r2SCAN+rVV10 predicts that the monoclinic Cu2Ga2STe3(11-1) surface in C2, no. 5 (outermost layer CuGaTeS, subsurface Cu, from the bulk band edges) has an electron affinity χ of 4.06 eV.
r2SCAN with HSE06 band edges predicts that the point defect La_Sc in perovskite LaO3Sc (at the defect's most favorable μ limit) has a defect formation energy at the valence band maximum (q = +2) of 1.39 eV, a defect formation energy at the valence band maximum (q = +1) of 1.08 eV and a defect formation energy at the valence band maximum (q = 0) of 1.77 eV.
r2SCAN predicts that the cubic Ag2F7Zn2(100) surface in Fd-3m, no. 227 (outermost layer 3 F (out of 5 F), subsurface F) has a workfunction of 7.59 eV.
r2SCAN predicts that a random solid solution of Ti0.5V0.5N in Fm-3m, no. 225 has a mean nearest-neighbour V–N distance of 2.11 Å and a mean nearest-neighbour Ti–N distance of 2.10 Å.
HSE06 predicts that interstitial F next to interstitial H in zinc-blende SiGe in F-43m (an ordered alloy) (remark: F_i(+1) can rearrange into a lower defect; F_i can rearrange into a lower defect) has a pairing energy (> 0 is attractive) for Fermi energy at the valence band edge of 0.47 eV.
r2SCAN gives the (100) surface of Ca3Ag3Al in C2/m (ending in CaAl over Ag) an Al surface-atom displacement along the outward normal, referenced to the slab center of -0.07 Å and a Ca surface-atom displacement along the outward normal, referenced to the slab center of -0.10 Å.
r2SCAN gives the tetragonal Sb4V5(100) surface in I4/m, no. 87 (outermost layer Sb, subsurface V) a Sb surface-atom displacement along the outward normal, referenced to the slab center of 0.04 Å.
r2SCAN predicts that the orthorhombic BCo2(210) surface in Pnma, no. 62 (outermost layer B, subsurface Co) has a workfunction of 5.04 eV.
HSE06 predicts that the (210) surface of Ca6HfO8 in Fm-3m (ending in O over Ca4O2, from the bulk band edges) has an ionisation energy of 5.36 eV.
r2SCAN+rVV10 gives a random alloy of Sn0.875Mn0.125S in Pnma an average sphere-integrated spin moment magnitude per Mn atom of 4.20 μB.
r2SCAN predicts that the weberite-type Ag2AlF7Zn(011) surface (outermost layer 2 F, subsurface F and, on the other side, outermost layer F, subsurface F and 2 F) has a mean surface excess energy per unit area of 0.53 J/m², an offset of the empty surface band minimum below the bulk CBM of 0.20 eV and a mean surface stress (f_xx + f_yy)/2 (tension positive) of 1.6 N/m.
PBE0 predicts that S on N's site next to interstitial N in wurtzite AlN in P63mc has a pairing energy (> 0 is attractive) for (S_N-N_i)^+ formed from S_N^+ + N_i^0 of -0.46 eV and a pairing energy (> 0 is attractive) for (S_N-N_i)^0 formed from S_N^+ + N_i^- of 0.83 eV.
r2SCAN predicts that the monoclinic Au2Ba8Pt(221) surface in C2/m, no. 12 (outermost layer Au, subsurface Ba) has an azimuthally averaged tensile surface stress of 0.3 N/m.
r2SCAN gives the monoclinic B2O5Sr2(211) surface in P21/c, no. 14 (outermost layer 2 O, subsurface 2 O and Sr2B2O2, from the bulk band edges) an electron affinity χ of 0.77 eV.
r2SCAN with HSE06 band edges gives the point defect Zr_Dy in tetragonal DyNbO4 (at the defect's most favorable μ limit) (remark: further charges may be stable) a midgap formation energy of -1.09 eV.
r2SCAN predicts that the monoclinic Al2O9Y4(001) surface in P21/c, no. 14 (outermost layer O, subsurface O and Y) has an O surface-atom displacement along the outward normal, referenced to the slab center of -0.09 Å.